When the aqueous cleavage of the Si-O bond of Si(OH)3-OH by NH2OH (by its O) (with 3 extra explicit water molecules and 1 M etchant, via an associative route) is calculated with PBE0-D3(BJ)/SMD//B3LYP-D4 (remark: this method missed its lab check), the Gibbs free energy of association of the separated reactants into the reactant complex at 25 °C is 13.7 kJ/mol, the Gibbs free energy change at 25 °C from the separated reactants to transition state 1 (Si-O bond-forming step) is 50.2 kJ/mol, the Gibbs energy change from the separated reactants to the first intermediate (adduct) at 25 °C is 40.1 kJ/mol, the TS2 free energy referenced to the free reactants (H-transfer step, T = 25 °C) is 70.5 kJ/mol, the relative Gibbs energy of the adduct INT2 (25 °C, separated reactants as zero) is 69.8 kJ/mol and the ΔG(separated reactants → product complex) at 25 °C is 24.6 kJ/mol.

We ran r2SCAN-D4/SMD//B3LYP-D4 on the aqueous cleavage of the Zn-O bond of Zn(OH)(H2O)2-OIn(OH)2(H2O) (a cluster model of an oxide of In, Ga, Zn or Sn, such as IGZO or ITO) by water (3 further explicit waters, in pure water, hydrolysis) (remark: this method missed its lab check; includes the metal's uptake of water; the metal may hold too few waters; forms with a further bridge, which can be much lower, were left out) and found that its Gibbs free energy of association of the separated reactants into the reactant complex at 25 °C is -15.9 kJ/mol, its Gibbs energy of the activated complex for zinc–oxygen bond rupture minus that of the isolated reactants at 25 °C is 20.6 kJ/mol and its ΔG(separated reactants → product complex) at 25 °C is 0.5 kJ/mol.